Simulation summary

elementary step H2O* + F* ⟶ HF* + OH* on F-precovered Ir(211) at 12.8 F per nm², A = 1.09 nm² by r²SCAN+rVV10//rev-vdW-DF2 (remark: the same calculation in rev-vdW-DF2 missed its lab check on clean surfaces' barriers; the layer rearranges into a higher form than its reference, and a lower one may exist; an adsorbed state may be short-lived) -> reverse E_a relative to isolated adsorbed products 0.52 eV
the reaction CH3OH* → CH2OH* + H* on Ru(0001) precovered with 1.9 (Cp) per nm², 1.59 nm² cell by RPBE//rev-vdW-DF2 -> reverse E_a relative to isolated adsorbed products 0.81 eV
decomposition of adsorbed SiHCl3 to adsorbed SiHCl2 and adsorbed Cl on silicon-terminated C54 TiSi2(111) with 5.9 preadsorbed iodine atoms per square nanometer, A = 1.36 nm² by rev-vdW-DF2 (remark: this method missed its lab check on clean surfaces' barriers; the surface itself rearranges; an adsorbed state may be short-lived; the layer has a lower arrangement that the search missed; only an estimate, as no saddle converged) -> reverse E_a relative to isolated adsorbed products 1.55 eV
elementary step SiH3Cl* → SiH3* + Cl* on the Si termination of NbSi2(10-12) at 5.2 nm⁻² I precoverage, A = 1.53 nm² by optB88-vdW//rev-vdW-DF2 (remark: the same calculation in rev-vdW-DF2 missed its lab check on clean surfaces' barriers; the layer rearranges into a higher form than its reference, and a lower one may exist; an adsorbed state may be short-lived; the saddle has no imaginary mode on a rigid slab; the surface itself rearranges) -> reverse E_a relative to isolated adsorbed products 1.21 eV
decomposition of adsorbed WOCl4 to adsorbed WCl4 and adsorbed O on silicon-terminated tetragonal WSi2(112) with 14.5 extra silicon atoms preadsorbed per square nanometer, A = 1.24 nm² by RPBE//rev-vdW-DF2 (remark: the surface itself rearranges; an adsorbed state may be short-lived; the layer rearranges into a lower form than its reference; the barrier may be too high, as the path starts above the reactants' lowest state; the saddle has no imaginary mode on a rigid slab; the search may have missed a lower arrangement of the layer; further bonds break past the saddle) -> reverse E_a relative to isolated adsorbed products 1.88 eV
elementary step H2O* → OH* + H* on CO-covered Mo(110) with 12.5 preadsorbed CO per nm², A = 1.12 nm² by RPBE//rev-vdW-DF2 -> reverse E_a relative to isolated adsorbed products 1.41 eV, ΔE_a,app (covered − clean), with gas-phase reference states 1.18 eV
the reaction H2* → 2 H* on Rh(211) precovered with 2.2 (Cp) per nm², 1.78 nm² cell by optB88-vdW//rev-vdW-DF2 (remark: the same calculation in rev-vdW-DF2 missed its lab check on clean surfaces' barriers; the layer rearranges into a higher form than its reference, and a lower one may exist) -> reverse E_a relative to isolated adsorbed products 1.08 eV, transition-state energy relative to the gas-phase reactant 0.20 eV
reaction Si3H8* → SiH3SiH2* + SiH3* on Ru/Si-terminated CsCl-type RuSi(110) precovered with 3.1 PF3 per nm², A = 0.97 nm² by rev-vdW-DF2 (remark: this method missed its lab check on clean surfaces' barriers; an adsorbate has partly split; the saddle has no imaginary mode on a rigid slab; the barrier may be too low, as DFT didn't follow the whole path) -> reverse E_a relative to isolated adsorbed products 2.13 eV